Simulation summary

compound	system	theory	remark	Fermi-level-independent charge state within the band gap of Si [e]
O vacancy near the interface of HfO₂ on SiO₂ on Si(110)	Si-coordinated site (CN = 2) in a-SiO₂, d = 1.9 Å from interface 1, upper Si(110) face in contact with SiO₂	DFT-r2SCAN	one site in one model; shallow levels aren't counted	0.00